Calculated properties

gaseous SiHFCl2, name: dichlorofluorosilane by PBE0-D3(BJ)//ωB97X-D3(BJ) (remark: not checked against measurements) → vertical detachment energy of the anion 2.67 eV
gaseous InMe3(OMe2), name: (dimethyl ether)trimethylindium by r²SCAN-D4//ωB97X-D3(BJ) (remark: not checked against measurements; the ion is at best metastable) → anion VDE (anion is a weakly bound complex of fragments) 1.15 eV
gaseous W(OMe)2, name: dimethoxotungsten by ωB97M-V//ωB97X-D3(BJ) (remark: not checked against measurements; the ion is at best metastable) → vertical detachment energy of the anion 0.84 eV
gaseous Ru(PF3)2, name: bis(trifluorophosphine)ruthenium by ωB97M-V//ωB97X-D3(BJ) (remark: not checked against measurements) → vertical detachment energy of the anion 2.67 eV
gaseous AlH3(OH2), name: aquatrihydridoaluminium by PBE0-D3(BJ)//ωB97X-D3(BJ) (remark: not checked against measurements; the ion is at best metastable) → anion VDE (anion is a weakly bound complex of fragments) 1.56 eV
gaseous IrOCl4, name: tetrachlorooxoiridium by CCSD(T)//ωB97X-D3(BJ) (remark: not checked against measurements; spin-contaminated) → vertical detachment energy of the anion 4.97 eV
gaseous Fe(chd)(CO)2, name: dicarbonyl(1,3-cyclohexadiene)iron by PBE0-D3(BJ)//ωB97X-D3(BJ) (remark: not checked against measurements) → vertical detachment energy of the anion 1.99 eV
gaseous InOI, name: iodooxoindium by ωB97M-V//ωB97X-D3(BJ) (remark: not checked against measurements; spin-contaminated; probably a little low, as the bonds to iodine come out too short) → vertical detachment energy of the anion 3.11 eV
gaseous TaCl2(OH), name: dichloro(hydroxo)tantalum by PBE0-D3(BJ)//ωB97X-D3(BJ) (remark: not checked against measurements) → vertical detachment energy of the anion 1.35 eV
gaseous W(OH), name: hydroxotungsten by CCSD(T)//ωB97X-D3(BJ) (remark: not checked against measurements) → vertical detachment energy of the anion 1.21 eV
gaseous WF(OH), name: fluoro(hydroxo)tungsten by CCSD(T)//ωB97X-D3(BJ) (remark: not checked against measurements) → vertical detachment energy of the anion 1.26 eV
gaseous RhOI2, name: diiodooxorhodium by CCSD(T)//ωB97X-D3(BJ) (remark: not checked against measurements; spin-contaminated; probably a little low, as the bonds to iodine come out too short) → vertical detachment energy of the anion 3.81 eV
gaseous Zr(OEt)2, name: diethoxozirconium by ωB97M-V//ωB97X-D3(BJ) (remark: not checked against measurements) → vertical detachment energy of the anion 0.80 eV
gaseous La(iPrCp), name: (isopropylcyclopentadienyl)lanthanum by ωB97M-V//ωB97X-D3(BJ) (remark: not checked against measurements; spin-contaminated) → vertical detachment energy of the anion 0.56 eV
gaseous CH2NMe2, name: dimethylaminomethyl radical by PBE0-D3(BJ)//ωB97X-D3(BJ) (remark: not checked against measurements; the ion is at best metastable) → vertical detachment energy of the anion 0.09 eV
gaseous FeF(CO)2, name: dicarbonylfluoroiron by ωB97M-V//ωB97X-D3(BJ) (remark: not checked against measurements; spin-contaminated) → vertical detachment energy of the anion 2.19 eV
gaseous Hf(MeCp)2, name: bis(methylcyclopentadienyl)hafnium by PBE0-D3(BJ)//ωB97X-D3(BJ) (remark: not checked against measurements; more diffuse functions might bind the anion more) → vertical detachment energy of the anion 0.26 eV
gaseous Fe(CO), name: carbonyliron by PBE0-D3(BJ)//ωB97X-D3(BJ) (remark: not checked against measurements) → vertical detachment energy of the anion 0.99 eV
gaseous IrMe3, name: trimethyliridium by ωB97M-V//ωB97X-D3(BJ) (remark: not checked against measurements; spin-contaminated) → vertical detachment energy of the anion 1.66 eV
gaseous Se(NH2)2, name: diamidoselenium by B2GP-PLYP-D3(BJ)//ωB97X-D3(BJ) (remark: not checked against measurements; the ion is at best metastable) → vertical detachment energy of the anion 1.30 eV
gaseous ClNO, name: nitrosyl chloride by ωB97M-V//ωB97X-D3(BJ) (remark: not checked against measurements; spin-contaminated) → anion VDE (anion is a weakly bound complex of fragments) 3.37 eV
gaseous ReO2F, name: fluorodioxorhenium by ωB97M-V//ωB97X-D3(BJ) (remark: not checked against measurements; spin-contaminated) → vertical detachment energy of the anion 2.62 eV
gaseous Ru(acac), name: (acetylacetonato)ruthenium by ωB97M-V//ωB97X-D3(BJ) (remark: not checked against measurements; not a one-electron transition, so may not be a spectrum's first strong band) → vertical detachment energy of the anion 0.67 eV
gaseous Ta(SH), name: (sulfanyl)tantalum by CCSD(T)//ωB97X-D3(BJ) (remark: not checked against measurements; spin-contaminated) → vertical detachment energy of the anion 1.15 eV